First-principles data

Within MEAM (force field), CoFe6Ni7 (P4/mmm) is found to have a bulk modulus of 183 GPa.